compound, system, theory, remark, result
H-terminated AlN(0001), "reaction Ga(C2H5)3(g) + H* → Ga(C2H5)2* + C2H6(g) (exchange with a surface group; the molecule's C atom bonds to the surface group's H atom, and the rest of the molecule stays on the surface) at a surface Al atom, H on three top atoms in four, 1.00 nm² cell", r²SCAN+rVV10, not checked against measurements; a higher saddle may lie on the way; a lower path may exist; other bonds change too; the saddle covers only a later part of the step; the saddle covers only part of the step, reverse barrier (from the adsorbed products) 2.22 eV
a Si dangling bond (backed by three C) near the interface of SiO2 on 4H-SiC(1-100), "0.2 Å into the 4H-SiC from interface 1, total charge 0, reaction: Si• + HF → Si-F + H", DFT-r2SCAN, "one path at one site in one model; the released atom ends up bonded, not free; a higher saddle may be missing; the products have a lower arrangement; not checked against measurements", reverse barrier 0.85 eV
fluorine-covered α-cristobalite SiO₂(101) at 4.9 F atoms/nm², "etch step (*O)SiF3 + HF(g) + NH3(g) → *OH + NH3(g) + SiF4(g) (HF breaking the last Si-O back bond, with NH3 as the proton's relay; once the site has reacted with 2 HF), 1.63 nm² cell", HSE06-D3(BJ)//r²SCAN+rVV10 with a CCSD(T) cluster correction, r2SCAN+rVV10 missed its lab check on barriers; a barrierless path may exist; a higher saddle may lie on the way; the saddle covers only a later part of the step; the saddle covers only part of the step, reverse barrier (from the adsorbed products) 0.08 eV
otherwise H-terminated Si(110), "reaction PH2* + H* → PH* + H2(g) (elimination from an adsorbed fragment; the group's H leaves with the other site's H) at two bonded surface atoms (Ge-PH2 and Ge-H), 1.25 nm² cell", RPBE//r²SCAN+rVV10, not checked against measurements; the path's product lies well above the lowest, reverse barrier (from the adsorbed products) 0.06 eV
Ge dangling bond with two Ge and one O back bonds near the Ge(001)/Al₂O₃ interface, "0.3 Å into the Ge from interface 2, the lower (001) face of Ge against Al2O3, total charge 0, reaction: Ge-H + HF → Ge-F + H2", DFT-r2SCAN, one path at one site in one model; the products have a lower arrangement; not checked against measurements, reverse barrier 0.63 eV
hydroxylated anatase TiO₂(001) surface with a terminal OH density of 4.7 nm⁻², "reaction O-Ti(OMe)3* + H2O → O-Ti(OH)(OMe)2* + MeOH (co-reactant's ligand exchange; following O-H* + Ti(OMe)4 → O-Ti(OMe)3* + MeOH; the grafted Ti is bonded to one O and one OH of the surface), 1.28 nm² cell", ωB97M-V//r²SCAN+rVV10, r2SCAN+rVV10 missed its lab check on barriers; a higher saddle may lie on the way; the barrier may be largely the molecule's release from another site; the saddle covers only a later part of the step; the saddle covers only part of the step, reverse barrier (from the adsorbed products) 0.04 eV
β-Si₃N₄(0001) with surface group densities of 6.0 nm⁻² for NH₂ and 6.0 nm⁻² for NH, "etch step (*N)2(*NH)Ge(NH2) + HCl(g) → (*N)2(*NH)GeCl + NH3(g) (HCl replacing NH2; Ge in place of the reacting Si atom), 1.50 nm² cell", rev-vdW-DF2//r²SCAN+rVV10, r2SCAN+rVV10 missed its lab check on barriers; a higher saddle may lie on the way; the saddle covers only a later part of the step; the saddle covers only part of the step, reverse barrier (from the adsorbed products) 1.07 eV
H-terminated Si(110) (one H per surface Si atom), "etch step (*Si)(*SiH)Si(OH)2 + H2O(g) + NH3(g) → (*Si)Si(OH)3 + *SiH2 + NH3(g) (H2O breaking the Si-Si chain bond, with NH3 as the proton's relay; once the site has reacted with 1 H2O), 1.25 nm² cell", rev-vdW-DF2//r²SCAN+rVV10, r2SCAN+rVV10 missed its lab check on barriers; a higher saddle may lie on the way; other bonds change too; the saddle covers only a later part of the step; the saddle covers only part of the step, reverse barrier (from an intermediate) 1.41 eV